Calculated properties

At the r²SCAN+rVV10 level, a surface Zn atom (bonded to 3 O, and to N of the adsorbate; 0.1 Å below the adsorbate-free surface's top heavy atom; one of 2 alike) beside the adsorbed product of the step Sn(NMe2)4 → Sn(NMe2)3* + NMe2* on adsorbate-free wurtzite-type ZnO(10-10) (adsorbed at a surface density of 0.75 × 10¹⁴ per cm²) (remark: the product may have lower forms) shows a Zn-O bond length (min) of 1.94 Å, a longest Zn–O bond of 2.03 Å and a substrate–adsorbate bond distance d(Zn–N) of 2.08 Å.